| Formula | Case | Method | Remark | Isotropic ²⁹Si hyperfine coupling a [MHz] | Axial ²⁹Si hyperfine coupling b (A∥ = a + 2b) [MHz] |
|---|---|---|---|---|---|
| Si | Ga(Si)-Feᵢ associate, charge 0, spin 3/2, about C3v symmetry, nucleus: Si with 1 Ga at 2.33 Å and 3 Si at 2.34 Å, 4.82 Å from the atom with the most spin | r²SCAN on HSE06 geometries | the isotropic part lacks core polarization | -5.56 | -1.02 |